According to HSE06, Nb on Sn's site next to a vacancy of Sn in rutile SnO2 [P42/mnm] (charge -2, spin 1/2, about C1 symmetry) has a total spin population on the Nb atoms of 0.00 electrons, a total spin population on the O atoms of 1.01 electrons and a total spin population on the Sn atoms of -0.01 electrons.